First-principles data

PET-OMat-S (machine-learned potential) predicts that hexagonal CaIrP in #187 has a volume of 19.9 Å³/atom. vdW-DF-cx predicts that orthorhombic Hf₃CO₂ in #71 (+2% biaxial strain in the (001) plane, other dimensions held) has a density of states within about 0.2 eV of the Fermi level of 0.329 states/eV per atom. revPBE0 predicts that monoclinic CdZn₃Se₂Te₂ in #8 (+3.6% biaxial strain in the (001) plane, other dimensions held) has a calculated smallest direct gap of 1.948 eV. hybrid DFT (HSE06) gives monoclinic Pt₂SiGe₂ in #8 a formation energy of -0.31 eV/atom.